Computed values

Within DFT-HSE06, the (10$\bar{1}$4) F$_4$La$_2$Te surface [R$\bar{3}$m] (top layer F, then F and La, from the bulk band edges) is found to have a conduction band minimum below the vacuum level of 1.9 eV.